According to rVV10, C₁₄H₁₄Br₂N₂OZn [P-1] (remark: doubtful) has a hole mass (harmonic mean over directions) of 2.424 m_e.

According to HSE06, Ru₈Pd [I4/mmm] has a volume of 13.4 Å³/atom.

According to r²SCAN+D3(BJ), C₄H₉As₇ [P2₁/m] has a density of states within about 0.4 eV of the Fermi level of 0.088 states/eV per atom.

According to r2SCAN, Mg₄SrBa₃ [P4/mmm] has a volume of 40.5 Å³/atom.

At the r²SCAN+D3(BJ) level, C₆H₁₄O₅ [C2] (remark: doubtful) shows an electron effective mass of 3.08 m_e.

At the MACE-MPA-0 (machine-learned potential) level, AlCuSiTe₄ [I-4] (remark: without LO-TO splitting) shows a highest zone-center phonon of 330 cm-1.

At the PET-OMat-S (machine-learned potential) level, B₇As₃Sb₄ [R3] (under biaxial strain of -2.4% in the (0001) plane) shows a volume of 15.7 Å³/atom.

According to HSE06+D3(BJ), Sn₃SSe₃Te₂ [P3m1] (P3m1 atomic arrangement with 12% mixed pairs) (remark: doubtful: it includes the strain energy of another functional's geometry) has a formation energy of -0.31 eV/atom.

According to HSE06, Nb₁₃CuO₃₃ [C2/m] (+4.5% equibiaxial strain in (100), other strain components zero) has a calculated band gap of 2.06 eV.

According to r²SCAN50, Ge₆TiTe₈ [R-3] has a calculated band gap of 2.94 eV.

According to r²SCAN+rVV10, Ni2Si [Pnma] (-2.25% biaxial strain in the (100) plane) has a density of states within about 0.4 eV of the Fermi level of 0.354 states/eV per atom, an energy relative to the unstrained cell of 11.38 meV/atom and a mean in-plane stress, positive in tension of -7.573 GPa.

At the GFN1-xTB (tight binding) level, C₃Si₇ [Cm] (under biaxial strain of +2.4% in the (001) plane) shows a volume of 15.4 Å³/atom.

At the r²SCAN+rVV10 level, Ta2Ru2SiGe [Pm] shows a volume of 15.0 Å³/atom.

At the r2SCAN level, ZnCs₂Cl₃F₂ [Amm2] (ε_[010] = +0.5%, uniaxial) shows a density of states within about 0.2 eV of the Fermi level of 1.010 states/eV per atom.

According to HSE06, YbSb₂O₄I [P4/mmm] has a density of states within about 0.2 eV of the Fermi level of 0.221 states/eV per atom.

At the r2SCAN level, Nb₂Ta₆Hf [P-3m1] shows a calculated band gap of 0.00 eV.

At the HSE06 level, Pd₂TeSeO₆ [Cm] (ε_[010] = +1%, uniaxial) shows an electron effective mass of 0.84 m_e.

At the RPA@r²SCAN level, RhIrMoW [Pmmm] shows a formation energy of -0.25 eV/atom.

At the r2SCAN level, HgCu₂GeSe₃Te [Aem2] shows an energy relative to the Cm order of 0.969 meV/atom.

According to LDA, Ga₃PtCd₃Ge₂ [P-62m] (lattice fixed to that of Mg₃PtGa₃Ge₂) (remark: doubtful) has a density of states within about 0.2 eV of the Fermi level of 0.388 states/eV per atom.

At the r2SCAN level, Ga₄CaO₇ [C2/c] (ε_[100] = +2.4%, uniaxial) shows an electron effective mass of 0.37 m_e.

At the HSE06+D3 level, C₁₀H₈As₃O₆V [C2] (remark: doubtful: it relaxed to a cell whose proportions differ from the given one's by over 8%) shows a calculated band gap of 2.90 eV.

At the r2SCAN level, Sc₂TeS [R3m] (under biaxial strain of +1% in the (10-10) plane) shows a calculated band gap of 0.00 eV.

According to r2SCAN, MgC₂ [P4₂/mnm] (under biaxial strain of +3% in the (100) plane) has a volume of 13.0 Å³/atom.